Simulation summary

layered LiRhO2 in R-3m (temperature: 300) was studied in DFT-r2SCAN, where its r2SCAN Boltzmann-transport lattice thermal conductivity κ_l along the best-conducting direction at 300 K equals 8.10 W/mK, its r2SCAN-BTE orientationally averaged lattice thermal conductivity at 300 K in the isotopically pure limit equals 6.35 W/mK, its four-phonon contribution to the total scattering rate of heat-carrying phonons at 300 K (BTE, r2SCAN) equals 32 % and its mean free path above which phonons carry half of the heat at 300 K (Boltzmann transport, r²SCAN) equals 7.8 nm.

Within DFT-PBEsol, Sb5Te4 in C2/m, monoclinic (wavelength: 633, thickness: 10) is found to have a minimum plasma energy over polarizations of 1.86 eV, a ratio of the second-largest to the largest principal plasma energy of 0.37, a reflectivity R(λ = 633 nm) of 79 %, a localized surface plasmon resonance quality factor −ε_1/ε_2 at 633 nm of 0.91, a CIELAB L* of 91 and an a* (CIE 1976 L*a*b*) of 0.00.